Within DFT (r2SCAN), As substituting for Si (site 1 of 7) in SnGe4Si7 (P3m1) (1 in 28) is found to have a lattice constant a of 3.974 Å, a lattice constant c of 19.39 Å, a mean distance from the doped site to its 4 nearest neighbours of 2.505 Å and a change in volume per atom of 0.365 %.
Within DFT (r2SCAN), Sr5Pd2Sn (Fmmm) is found to have a lattice constant a of 11.79 Å, a lattice constant b of 11.79 Å and a lattice constant c of 15.37 Å.
Ga3InAs4 (P3m1) was studied in DFT (r2SCAN), where its lattice constant a equals 4.070 Å and its lattice constant c equals 13.47 Å.
A substitutional antimony impurity at the sulfur site (Sb_S) (site 4 of 4) in Cd5MgS6 (R3) (16.7% Sb-doped) was studied in DFT (r2SCAN), where its lattice constant a equals 7.226 Å, its lattice constant c equals 21.03 Å, its mean distance from the doped site to its 4 nearest neighbours equals 2.762 Å and its change in volume per atom equals 6.017 %.